First-principles data

Ruddlesden-Popper Sr2TiO4 (space group I4/mmm) by revPBE+D3 → formation enthalpy -3.07 eV/atom [measured: formation enthalpy -2287.4 kJ/mol (298 K)]
GdIn3 (space group Pm-3m) by r2SCAN+rVV10 → formation enthalpy -0.55 eV/atom